Computed values

Q: What does B3LYP-D4/C-PCM give for the fourth transition state in the aqueous cleavage of the B-O bond of B(OH)2-OSi(OH)3 (a cluster model of borosilicate glass) by HF with acetic acid (3 further explicit waters, etchant at 1 mol/L, its parts already together, associative path; at this point: B-O breaks)?
A: The distance between the central B and the leaving O is 1.965 Å and the imaginary frequency magnitude is 208 1/cm.

Q: What does B3LYP-D4/C-PCM give for the first transition state in the aqueous cleavage of the B-O bond of B(OH)2-OPO(OH)2 (a cluster model of borophosphosilicate glass) by HF with H3O⁺ (3 further explicit waters, etchant at 1 mol/L, its parts already together, associative path; at this point: B-F forms)?
A: The distance between the central B and the leaving O is 1.432 Å, the imaginary frequency magnitude is 236 1/cm, the forming B–F bond distance is 1.962 Å and the bond angle between the attacking and departing groups is 96 degrees.

Task: estimate the B3LYP-D4/C-PCM result for the second transition state in the aqueous cleavage of the B-O bond of [B(OH)3-OSiH3]⁻ (a cluster model of borosilicate glass) by H3PO4 (3 further explicit waters, etchant at 1 mol/L, dissociative path; at this point: B-O forms).
Answer: distance between the central B and the leaving O 3.702 Å, imaginary frequency magnitude 202 1/cm, forming B–O bond distance 1.880 Å and bond angle between the attacking and departing groups 42 degrees

Q: What does B3LYP-D4/C-PCM give for the second transition state in the aqueous cleavage of the B-O bond of B(OH)2-OSi(OH)3 (a cluster model of borosilicate glass) by H3PO4 with H3O⁺ (3 further explicit waters, etchant at 1 mol/L, its parts already together, associative path; at this point: H transfer)?
A: The distance between the central B and the leaving O is 1.526 Å and the imaginary frequency magnitude is 658 1/cm.

Task: estimate the B3LYP-D4/C-PCM result for the second intermediate in the aqueous cleavage of the B-O bond of BF2-OSi(OH)3 (a cluster model of borosilicate glass) by F⁻ (3 further explicit waters, etchant at 1 mol/L, associative path; at this point: adduct).
Answer: distance between the central B and the leaving O 1.571 Å

Q: What does B3LYP-D4/C-PCM give for the second transition state in the aqueous cleavage of the B-O bond of B(OH)2-OSi(OH)3 (a cluster model of borosilicate glass) by water (helped by H2PO4⁻) (3 further explicit waters, etchant at 1 mol/L, associative path; at this point: H transfer)?
A: The distance between the central B and the leaving O is 1.454 Å and the imaginary frequency magnitude is 667 1/cm.

Q: What does ωB97X-D3(BJ) give for an intermediate of the gas-phase ligand exchange Al(CH3CH(CH3)O)(CH3)2 + BH3 → AlH(CH3)2 + BH2OCH(CH3)2 (singlet, with both the old and the new bonds)?
A: The boron–oxygen distance for the bond that the reaction forms is 1.55 Å and the Mayer bond order of the new B–O bond made by the reaction is 0.65.

Q: What does B3LYP-D4/C-PCM give for the first intermediate in the aqueous cleavage of the B-O bond of B(OH)F-OSi(OH)3 (a cluster model of borosilicate glass) by water (helped by H3PO4) (3 further explicit waters, etchant at 1 mol/L, associative path; at this point: adduct)?
A: The distance between the central B and the leaving O is 1.427 Å.

Task: estimate the B3LYP-D4/C-PCM result for the second intermediate in the aqueous cleavage of the B-O bond of B(OH)F-OSi(OH)3 (a cluster model of borosilicate glass) by HF (3 further explicit waters, etchant at 1 mol/L, associative path; at this point: adduct).
Answer: distance between the central B and the leaving O 1.562 Å

Task: estimate the B3LYP-D4/C-PCM result for the second intermediate in the aqueous cleavage of the B-O bond of B(OH)2-OPO(OH)2 (a cluster model of borophosphosilicate glass) by OH⁻ (3 further explicit waters, etchant at 1 mol/L, associative path; at this point: adduct).
Answer: distance between the central B and the leaving O 1.538 Å

Q: What does B3LYP-D4/C-PCM give for the second transition state in the aqueous cleavage of the B-O bond of B(OH)2-OSi(OH)3 (a cluster model of borosilicate glass) by HF2⁻ with NH4⁺ (3 further explicit waters, etchant at 1 mol/L, its parts already together, associative path; at this point: 2 H transfers)?
A: The distance between the central B and the leaving O is 1.557 Å and the imaginary frequency magnitude is 551 1/cm.

Q: What does ωB97X-D3(BJ) give for gaseous B(OH)2⁺ (singlet, cation of: dihydroxoboron)?
A: The r(B-O) (center to ligand) is 1.260 Å and the O-B-O bond angle is 173 degrees.

Task: estimate the B3LYP-D4/C-PCM result for the third transition state in the aqueous cleavage of the B-O bond of B(OH)2-OSi(OH)3 (a cluster model of borosilicate glass) by HF2⁻ (3 further explicit waters, etchant at 1 mol/L, associative path; at this point: B-O breaks and H transfer).
Answer: distance between the central B and the leaving O 2.015 Å and imaginary frequency magnitude 186 1/cm

Q: What does B3LYP-D4/C-PCM give for the intermediate in the aqueous cleavage of the B-O bond of [B(OH)F2-OSiH3]⁻ (a cluster model of borosilicate glass) by HF2⁻ (3 further explicit waters, etchant at 1 mol/L, dissociative path; at this point: with the bond broken and nothing in its place) (remark: continuum solvation is poor at so high a charge)?
A: The distance between the central B and the leaving O is 4.285 Å.

Task: estimate the B3LYP-D4/C-PCM result for the second intermediate in the aqueous cleavage of the B-O bond of B(OH)2-OSi(OH)3 (a cluster model of borosilicate glass) by water (helped by ethylenediamine) (3 further explicit waters, etchant at 1 mol/L, associative path; at this point: adduct).
Answer: distance between the central B and the leaving O 1.487 Å

Q: What does B3LYP-D4/C-PCM give for the second transition state in the aqueous cleavage of the B-O bond of [B(OH)3-OSiH3]⁻ (a cluster model of borosilicate glass) by HF with H3O⁺ (3 further explicit waters, etchant at 1 mol/L, its parts already together, dissociative path; at this point: B-F forms and H transfer)?
A: The distance between the central B and the leaving O is 3.524 Å, the imaginary frequency magnitude is 324 1/cm, the forming B–F bond distance is 1.934 Å and the bond angle between the attacking and departing groups is 63 degrees.